Simulation summary

Calculations on a Se atom (bonded to 3 W at 2.52 to 2.53 Å; 3.0 Å from the defect's centre; 1.5 Å into the monolayer WSe2 from the interface) at an O dangling bond (backed by one Hf) (charge -1; 1.0 Å into the amorphous HfO2 from the interface) in a stack of amorphous HfO₂ on single-layer WSe₂ with HSE06 ΔSCF on HSE06+D3(BJ) geometries (remark: atoms' shifts narrowly missed their lab check; one small model of the interface) yield a core-level Se 3d binding-energy shift (relative to the same atom without the defect) of -0.17 eV.
With r2SCAN ΔSCF, we obtain for a defect pair of oxygen at the sulfur position and selenium at the sulfur position in 2H-molybdenum disulfide (2H polytype, at the measured lattice, charge 0, atom: Se with 3 Mo at 2.51 to 2.54 Å, 5 S at 3.12 to 3.23 Å and 1 O at 3.19 Å, part of the defect) (remark: such values missed their lab check, which had only other elements) a core-level Se 3d binding-energy shift (relative to Se on S's site at charge 0) of -0.04 eV, an initial-state part of the Se 3d shift (relative to Se on S's site at charge 0) of -0.04 eV and a final-state (screening) part of the Se 3d shift (relative to Se on S's site at charge 0) of 0.00 eV.